First-principles data

Formula & Symmetry & Theory & Wavenumber of the lowest-lying optical phonon at the Brillouin zone centre (negative if imaginary) [cm^-1] \\
\hline
NbO3Pb & No. 221 & AM05 & 20.05 \\